Relaxed structures from a DFT study of interstitial He at the 90° Shockley partial in Ge (Fd-3m)

They can include metastable forms and reference structures, such as a clean host or a free molecule. Learned potentials proposed many of the starting structures, and made any amorphous part.

The defect in the dipole's cell (Ge576He, charge +2), relaxed in r2SCAN:
577
Lattice="19.6782 -19.7375 0.0104 21.9969 19.7375 -0.0297 0 0 16.0607" pbc="T T T"
Ge 20.502 -16.854 0.014
Ge 22.787 -16.019 0.014
Ge 15.731 -13.566 0.01
Ge 22.691 -13.557 0.009
Ge 18.049 -12.739 0.012
Ge 24.973 -12.694 0.006
Ge 11.01 -10.295 0.015
Ge 18.016 -10.27 0.009
Ge 24.946 -10.248 0.003
Ge 20.338 -9.454 0.006
Ge 20.369 -6.988 0.008
Ge 27.27 -6.989 -0.006
Ge 15.729 -6.161 0.002
Ge 22.692 -6.168 0.003
Ge 29.579 -6.188 0.015
Ge 8.617 -6.146 0.009
Ge 8.532 -3.669 -0.001
Ge 15.832 -3.69 0.004
Ge 22.796 -3.704 0.005
Ge 29.616 -3.74 0.025
Ge 3.837 -2.879 0.021
Ge 18.203 -2.881 0.002
Ge 25.125 -2.888 -0.004
Ge 18.519 -0.427 0.01
Ge 1.133 0.414 0.03
Ge 20.851 0.414 -0.011
Ge 35.524 2.815 0.002
Ge 7.674 2.918 -0.004
Ge 21.153 2.87 0.001
Ge 14.36 3.017 0.017
Ge 30.616 3.614 0.034
Ge 23.498 3.699 -0.002
Ge 37.827 3.703 -0.006
Ge 16.662 3.762 0.004
Ge 30.651 6.106 0.012
Ge 16.725 6.2 0.007
Ge 23.615 6.163 -0.001
Ge 33.002 6.939 -0.013
Ge 19.031 7.001 -0.001
Ge 25.955 6.973 -0.001
Ge 25.988 9.444 -0.002
Ge 12.16 9.457 -0.013
Ge 19.054 9.453 0.002
Ge 14.462 10.252 0.023
Ge 21.358 10.277 -0.006
Ge 28.32 10.26 0.009
Ge 21.322 12.739 -0.008
Ge 28.295 12.739 -0.004
Ge 16.728 13.5 -0.016
Ge 23.628 13.561 -0.011
Ge 23.528 16.025 -0.013
Ge 18.902 16.831 -0.016
Ge 3.497 -0.413 0.082
Ge 7.952 0.448 0.073
Ge 14.436 12.687 0.055
Ge 31.931 -2.979 0.152
Ge 13.926 0.64 0.276
Ge 32.537 -0.646 0.688
Ge 11.605 0.647 1.305
Ge 34.826 -0.645 1.73
Ge 11.043 3 1.843
Ge 12.199 -6.085 1.943
Ge 12.235 -3.58 1.876
Ge 28.802 -0.449 1.947
Ge 24.32 0.406 1.946
Ge 8.718 7.067 1.939
Ge 17.044 -16.855 2.021
Ge 19.34 -16.017 2.023
Ge 19.229 -13.556 2.017
Ge 26.123 -13.525 1.999
Ge 14.502 -12.797 2.016
Ge 21.534 -12.734 2.014
Ge 14.499 -10.299 2.009
Ge 21.498 -10.272 2.011
Ge 28.377 -10.247 1.982
Ge 16.836 -9.466 2.018
Ge 30.692 -9.494 2.002
Ge 9.841 -9.438 2.025
Ge 23.802 -9.441 2.011
Ge 30.684 -7.074 2.007
Ge 16.871 -6.984 2.022
Ge 23.831 -6.986 2.01
Ge 9.846 -6.929 2.012
Ge 19.214 -6.173 2.016
Ge 26.142 -6.171 2.002
Ge 5.038 -3.689 2.035
Ge 19.323 -3.702 2.022
Ge 26.235 -3.716 2.005
Ge 35.231 -3.035 2.012
Ge 21.67 -2.878 2.01
Ge 28.546 -2.911 2.039
Ge 7.361 -2.829 2.043
Ge 14.677 -2.819 1.988
Ge 21.955 -0.419 1.995
Ge 17.489 0.42 2.041
Ge 39.374 0.417 1.987
Ge 4.265 2.888 2.015
Ge 17.72 2.879 2.017
Ge 24.653 2.861 1.996
Ge 34.167 3.528 1.995
Ge 27.045 3.648 1.99
Ge 20.04 3.7 2.011
Ge 6.512 3.768 1.981
Ge 13.274 3.895 1.998
Ge 27.129 6.13 1.997
Ge 34.158 6.051 1.99
Ge 20.151 6.161 2.008
Ge 13.301 6.301 2.012
Ge 29.491 6.925 2.039
Ge 15.612 7.032 2.015
Ge 22.47 6.99 2.005
Ge 29.509 9.428 2.015
Ge 15.614 9.461 2.026
Ge 22.506 9.456 2.006
Ge 17.91 10.275 2.009
Ge 24.827 10.277 2.003
Ge 17.871 12.722 2.008
Ge 24.802 12.746 2.001
Ge 20.16 13.551 2.001
Ge 27.122 13.578 2.003
Ge 20.056 16.006 1.992
Ge 22.338 16.844 1.993
Ge 22.021 19.31 2.001
Ge 32.974 -6.282 2.101
Ge 15.176 -0.386 2.087
Ge 4.673 0.433 2.088
Ge 31.706 2.759 2.104
Ge 32.958 -3.858 2.162
Ge 7.086 -0.357 2.197
Ge 31.114 0.338 2.414
Ge 11.741 -0.359 3.607
Ge 35.768 0.352 3.831
Ge 11.132 -2.767 3.911
Ge 38.179 -0.439 3.937
Ge 27.667 0.378 3.931
Ge 9.89 3.852 3.864
Ge 9.873 6.277 3.924
Ge 20.51 -16.85 4.031
Ge 22.793 -16.012 4.032
Ge 15.723 -13.584 4.019
Ge 22.687 -13.557 4.022
Ge 18.044 -12.752 4.021
Ge 24.977 -12.73 4.017
Ge 11.006 -10.306 4.027
Ge 18.017 -10.283 4.02
Ge 24.936 -10.282 4.015
Ge 20.338 -9.462 4.018
Ge 27.231 -9.467 3.997
Ge 13.333 -9.432 4.008
Ge 20.373 -6.996 4.018
Ge 27.233 -7.037 4.009
Ge 13.35 -6.927 3.986
Ge 29.544 -6.306 4.011
Ge 22.692 -6.168 4.015
Ge 8.686 -6.058 4.031
Ge 15.71 -6.134 4.026
Ge 29.569 -3.9 4.024
Ge 36.339 -3.779 4.046
Ge 15.786 -3.651 4.036
Ge 22.8 -3.707 4.013
Ge 8.674 -3.536 4.024
Ge 3.808 -2.889 4.032
Ge 18.179 -2.867 4.03
Ge 25.122 -2.886 4.007
Ge 3.479 -0.423 4.037
Ge 25.351 -0.427 3.983
Ge 1.153 0.422 4.012
Ge 20.865 0.413 4.038
Ge 28.163 2.811 4.032
Ge 35.484 2.823 3.976
Ge 14.294 2.907 3.982
Ge 21.165 2.87 4.016
Ge 7.623 3.017 4.015
Ge 16.606 3.708 4.018
Ge 23.512 3.696 4.004
Ge 37.807 3.683 3.987
Ge 16.702 6.164 4.022
Ge 23.627 6.166 4.008
Ge 32.998 6.921 4.009
Ge 19.012 6.978 4.014
Ge 25.97 6.979 4.003
Ge 12.162 7.07 4.016
Ge 19.043 9.434 4.013
Ge 12.153 9.489 4.021
Ge 26.007 9.46 4.006
Ge 14.469 10.242 4.042
Ge 21.347 10.266 4.013
Ge 28.345 10.294 4.014
Ge 21.313 12.728 4.01
Ge 28.343 12.791 4.006
Ge 16.725 13.515 4.027
Ge 23.617 13.551 4.006
Ge 23.508 16.012 4
Ge 18.906 16.843 3.999
Ge 18.496 -0.411 4.09
Ge 14.034 0.444 4.066
Ge 30.608 3.571 4.142
Ge 30.645 6.077 4.078
Ge 14.45 12.665 4.075
Ge 31.801 -3.006 4.182
Ge 8.05 0.629 4.3
Ge 31.236 -0.655 4.72
Ge 10.361 0.637 5.341
Ge 28.913 -0.645 5.747
Ge 39.355 0.408 5.941
Ge 10.924 2.979 5.872
Ge 17.013 -16.864 6.03
Ge 19.319 -16.031 6.035
Ge 19.218 -13.567 6.033
Ge 26.122 -13.509 6.039
Ge 14.549 -12.745 6.026
Ge 21.524 -12.745 6.031
Ge 14.523 -10.265 6.013
Ge 21.488 -10.283 6.029
Ge 28.384 -10.257 6.001
Ge 23.792 -9.46 6.021
Ge 30.686 -9.462 6.037
Ge 9.839 -9.447 6.036
Ge 16.855 -9.45 6.025
Ge 16.887 -6.979 6.023
Ge 23.813 -7.008 6.024
Ge 30.679 -7.04 6.043
Ge 9.846 -6.941 6.034
Ge 19.228 -6.17 6.024
Ge 26.119 -6.206 6.016
Ge 12.192 -6.094 6.009
Ge 26.181 -3.768 6.02
Ge 5.021 -3.71 6.029
Ge 19.34 -3.705 6.025
Ge 12.221 -3.591 5.985
Ge 28.484 -3.024 6.006
Ge 21.686 -2.877 6.022
Ge 35.172 -2.926 6.027
Ge 7.324 -2.823 6.02
Ge 34.893 -0.456 5.95
Ge 21.986 -0.421 6.034
Ge 24.321 0.419 6.013
Ge 4.27 2.901 6.028
Ge 17.705 2.872 6.03
Ge 24.639 2.874 6.021
Ge 13.234 3.741 5.999
Ge 20.036 3.693 6.02
Ge 27.01 3.683 6.018
Ge 34.312 3.662 6.022
Ge 6.524 3.791 6.043
Ge 34.227 6.139 6.012
Ge 13.268 6.187 6.008
Ge 20.148 6.158 6.022
Ge 27.115 6.154 6.021
Ge 8.733 7.046 5.958
Ge 15.576 6.986 6.03
Ge 22.472 6.98 6.016
Ge 15.597 9.428 6.046
Ge 22.506 9.446 6.018
Ge 29.501 9.449 6.029
Ge 17.901 10.241 6.022
Ge 24.828 10.263 6.015
Ge 17.875 12.686 6.019
Ge 24.797 12.733 6.011
Ge 20.156 13.551 6.015
Ge 27.115 13.56 6.012
Ge 20.061 16.014 6.01
Ge 22.346 16.849 6.009
Ge 22.041 19.319 5.982
Ge 32.98 -6.268 6.088
Ge 32.953 -3.845 6.143
Ge 14.631 -2.818 6.068
Ge 6.806 -0.385 6.129
Ge 4.505 0.431 6.069
Ge 17.315 0.426 6.098
Ge 31.987 2.798 6.133
Ge 29.468 6.96 6.052
Ge 14.891 -0.349 6.205
Ge 32.615 0.385 6.435
Ge 10.23 -0.392 7.62
Ge 27.949 0.343 7.85
Ge 10.855 -2.804 7.917
Ge 36.042 0.378 7.921
Ge 9.892 3.84 7.913
Ge 20.503 -16.854 8.044
Ge 22.788 -16.019 8.044
Ge 15.73 -13.565 8.04
Ge 22.692 -13.557 8.039
Ge 18.049 -12.739 8.042
Ge 24.973 -12.694 8.037
Ge 11.008 -10.299 8.046
Ge 18.017 -10.269 8.039
Ge 24.945 -10.248 8.033
Ge 13.343 -9.457 8.023
Ge 20.339 -9.452 8.036
Ge 27.249 -9.433 8.008
Ge 13.376 -6.968 8
Ge 20.371 -6.986 8.038
Ge 27.268 -6.991 8.025
Ge 15.729 -6.162 8.032
Ge 22.695 -6.165 8.033
Ge 29.577 -6.191 8.045
Ge 8.617 -6.146 8.039
Ge 36.323 -3.797 8.011
Ge 8.532 -3.669 8.029
Ge 15.832 -3.691 8.034
Ge 22.805 -3.699 8.035
Ge 18.203 -2.882 8.032
Ge 25.136 -2.878 8.025
Ge 18.521 -0.427 8.04
Ge 25.523 -0.432 7.958
Ge 38.345 -0.436 7.983
Ge 20.854 0.414 8.018
Ge 28.211 2.811 7.986
Ge 35.521 2.816 8.031
Ge 7.674 2.918 8.026
Ge 21.156 2.869 8.032
Ge 14.359 3.018 8.047
Ge 23.502 3.698 8.029
Ge 37.825 3.704 8.023
Ge 16.661 3.762 8.034
Ge 30.652 6.086 8.043
Ge 16.725 6.2 8.038
Ge 23.616 6.163 8.03
Ge 9.865 6.263 7.967
Ge 32.998 6.933 8.018
Ge 12.166 7.036 8.01
Ge 19.031 7.001 8.029
Ge 25.957 6.971 8.03
Ge 25.989 9.443 8.028
Ge 12.159 9.458 8.017
Ge 19.054 9.452 8.033
Ge 21.358 10.277 8.024
Ge 28.321 10.258 8.039
Ge 21.322 12.739 8.022
Ge 28.295 12.737 8.026
Ge 16.725 13.503 8.015
Ge 23.628 13.561 8.02
Ge 23.529 16.025 8.017
Ge 18.899 16.831 8.015
Ge 29.611 -3.745 8.055
Ge 3.837 -2.879 8.051
Ge 3.498 -0.413 8.112
Ge 1.135 0.414 8.059
Ge 7.953 0.448 8.103
Ge 30.623 3.582 8.068
Ge 14.461 10.253 8.054
Ge 14.434 12.688 8.087
Ge 31.922 -2.983 8.184
Ge 13.924 0.64 8.306
Ge 32.484 -0.64 8.718
Ge 11.604 0.647 9.336
Ge 34.8 -0.635 9.753
Ge 12.235 -3.581 9.906
Ge 11.043 3 9.873
Ge 17.045 -16.854 10.049
Ge 19.23 -13.556 10.047
Ge 26.123 -13.525 10.029
Ge 14.502 -12.797 10.047
Ge 21.534 -12.734 10.044
Ge 14.499 -10.299 10.039
Ge 21.499 -10.272 10.041
Ge 28.376 -10.247 10.013
Ge 16.837 -9.465 10.048
Ge 30.692 -9.494 10.032
Ge 23.803 -9.44 10.041
Ge 30.683 -7.074 10.038
Ge 23.832 -6.985 10.041
Ge 9.846 -6.929 10.043
Ge 19.216 -6.172 10.046
Ge 26.142 -6.17 10.033
Ge 12.199 -6.086 9.973
Ge 26.236 -3.714 10.036
Ge 35.222 -3.024 10.04
Ge 21.673 -2.877 10.039
Ge 14.677 -2.819 10.018
Ge 28.812 -0.451 9.987
Ge 21.966 -0.419 10.02
Ge 24.336 0.404 9.965
Ge 39.377 0.418 10.011
Ge 4.265 2.888 10.045
Ge 17.719 2.879 10.046
Ge 24.662 2.859 10.024
Ge 34.171 3.528 10.028
Ge 27.057 3.643 10.02
Ge 20.04 3.7 10.039
Ge 6.512 3.768 10.011
Ge 13.273 3.895 10.028
Ge 27.133 6.126 10.027
Ge 34.159 6.051 10.021
Ge 20.151 6.161 10.038
Ge 13.3 6.301 10.042
Ge 15.612 7.032 10.045
Ge 22.47 6.99 10.035
Ge 8.718 7.067 9.969
Ge 29.511 9.425 10.044
Ge 22.507 9.455 10.035
Ge 17.91 10.275 10.039
Ge 24.828 10.277 10.032
Ge 17.871 12.722 10.036
Ge 24.802 12.746 10.031
Ge 20.16 13.551 10.03
Ge 27.122 13.578 10.033
Ge 20.056 16.006 10.021
Ge 22.339 16.844 10.022
Ge 22.023 19.31 10.029
Ge 19.341 -16.017 10.052
Ge 9.841 -9.439 10.055
Ge 16.872 -6.984 10.052
Ge 32.972 -6.279 10.132
Ge 5.039 -3.689 10.065
Ge 19.325 -3.702 10.052
Ge 28.549 -2.913 10.071
Ge 7.361 -2.828 10.074
Ge 15.176 -0.387 10.116
Ge 4.674 0.434 10.118
Ge 17.488 0.42 10.069
Ge 31.712 2.759 10.143
Ge 29.494 6.919 10.067
Ge 15.614 9.461 10.056
Ge 32.952 -3.854 10.195
Ge 7.087 -0.357 10.227
Ge 31.103 0.35 10.46
Ge 11.741 -0.359 11.638
Ge 35.779 0.353 11.846
Ge 11.132 -2.767 11.941
Ge 9.89 3.853 11.894
Ge 15.725 -13.583 12.049
Ge 24.977 -12.729 12.047
Ge 24.936 -10.282 12.045
Ge 20.339 -9.462 12.048
Ge 27.231 -9.466 12.028
Ge 13.334 -9.431 12.038
Ge 20.373 -6.996 12.048
Ge 27.233 -7.036 12.04
Ge 13.35 -6.926 12.016
Ge 29.545 -6.306 12.042
Ge 22.692 -6.168 12.045
Ge 22.8 -3.707 12.043
Ge 25.121 -2.886 12.038
Ge 25.346 -0.427 12.013
Ge 38.187 -0.439 11.96
Ge 1.154 0.422 12.04
Ge 27.659 0.38 11.958
Ge 35.491 2.823 12.006
Ge 14.294 2.906 12.013
Ge 21.165 2.87 12.044
Ge 7.623 3.017 12.045
Ge 16.606 3.708 12.048
Ge 23.512 3.695 12.03
Ge 37.812 3.685 12.016
Ge 23.627 6.166 12.037
Ge 9.873 6.277 11.954
Ge 32.999 6.923 12.04
Ge 19.013 6.978 12.043
Ge 25.97 6.979 12.03
Ge 12.162 7.07 12.046
Ge 19.043 9.433 12.042
Ge 26.007 9.46 12.034
Ge 21.347 10.266 12.042
Ge 28.345 10.294 12.042
Ge 21.313 12.728 12.039
Ge 28.343 12.791 12.035
Ge 23.617 13.551 12.036
Ge 23.508 16.012 12.029
Ge 18.907 16.843 12.027
Ge 20.511 -16.85 12.06
Ge 22.793 -16.012 12.062
Ge 22.687 -13.557 12.053
Ge 18.045 -12.751 12.051
Ge 11.007 -10.305 12.057
Ge 18.018 -10.282 12.05
Ge 8.686 -6.058 12.061
Ge 15.711 -6.133 12.056
Ge 29.571 -3.9 12.056
Ge 36.34 -3.778 12.07
Ge 15.787 -3.651 12.065
Ge 8.674 -3.536 12.054
Ge 3.808 -2.889 12.062
Ge 18.179 -2.867 12.059
Ge 3.479 -0.423 12.067
Ge 18.497 -0.411 12.117
Ge 14.034 0.444 12.095
Ge 20.866 0.412 12.06
Ge 28.167 2.812 12.068
Ge 30.646 6.079 12.11
Ge 16.702 6.164 12.052
Ge 12.154 9.489 12.052
Ge 14.469 10.242 12.072
Ge 14.451 12.666 12.104
Ge 16.726 13.516 12.053
Ge 31.798 -2.995 12.217
Ge 30.615 3.573 12.18
Ge 8.05 0.629 12.33
Ge 31.23 -0.644 12.775
Ge 10.36 0.637 13.372
Ge 28.879 -0.65 13.783
Ge 10.924 2.979 13.902
Ge 14.525 -10.262 14.043
Ge 28.384 -10.257 14.031
Ge 26.117 -6.208 14.047
Ge 12.192 -6.093 14.04
Ge 12.221 -3.59 14.015
Ge 28.479 -3.03 14.036
Ge 34.93 -0.466 13.967
Ge 24.305 0.421 14.038
Ge 39.358 0.408 13.968
Ge 24.632 2.875 14.05
Ge 13.234 3.74 14.029
Ge 20.037 3.693 14.048
Ge 27.001 3.687 14.047
Ge 34.232 6.145 14.043
Ge 13.269 6.187 14.039
Ge 27.112 6.158 14.049
Ge 8.733 7.046 13.988
Ge 22.472 6.98 14.045
Ge 22.506 9.446 14.047
Ge 24.828 10.263 14.044
Ge 17.875 12.686 14.047
Ge 24.796 12.733 14.041
Ge 20.156 13.551 14.044
Ge 27.115 13.559 14.042
Ge 20.062 16.013 14.039
Ge 22.347 16.848 14.038
Ge 22.042 19.319 14.011
Ge 17.015 -16.864 14.061
Ge 19.32 -16.031 14.066
Ge 19.218 -13.567 14.063
Ge 26.121 -13.509 14.069
Ge 14.553 -12.741 14.056
Ge 21.525 -12.745 14.062
Ge 21.487 -10.284 14.059
Ge 23.791 -9.461 14.052
Ge 30.686 -9.462 14.068
Ge 9.839 -9.445 14.066
Ge 16.857 -9.448 14.055
Ge 16.887 -6.978 14.053
Ge 23.811 -7.01 14.055
Ge 30.681 -7.04 14.074
Ge 9.846 -6.94 14.064
Ge 32.982 -6.267 14.117
Ge 19.227 -6.17 14.054
Ge 26.176 -3.771 14.051
Ge 5.021 -3.71 14.059
Ge 19.339 -3.705 14.055
Ge 21.684 -2.877 14.051
Ge 35.179 -2.934 14.055
Ge 7.324 -2.823 14.051
Ge 14.632 -2.818 14.098
Ge 21.976 -0.421 14.061
Ge 4.504 0.43 14.099
Ge 17.317 0.426 14.126
Ge 4.27 2.9 14.059
Ge 17.706 2.872 14.059
Ge 34.325 3.669 14.051
Ge 6.523 3.791 14.074
Ge 20.148 6.158 14.051
Ge 15.577 6.986 14.06
Ge 29.465 6.966 14.079
Ge 15.597 9.428 14.076
Ge 29.5 9.453 14.058
Ge 17.901 10.241 14.051
Ge 32.955 -3.845 14.171
Ge 6.806 -0.385 14.16
Ge 14.893 -0.349 14.234
Ge 32.008 2.807 14.168
Ge 32.676 0.383 14.45
Ge 10.23 -0.392 15.651
He 30.403 0.912 15.765
Ge 10.856 -2.804 15.948
Ge 27.869 0.335 15.884
Ge 9.892 3.84 15.943
Ge 27.249 -9.432 16.039
Ge 13.377 -6.967 16.031
Ge 36.329 -3.802 16.041
Ge 25.474 -0.44 15.995
Ge 38.354 -0.436 16.013
Ge 36.054 0.377 15.953
Ge 28.189 2.818 16.017
Ge 9.865 6.262 15.997
Ge 12.166 7.035 16.041
Ge 13.345 -9.455 16.054
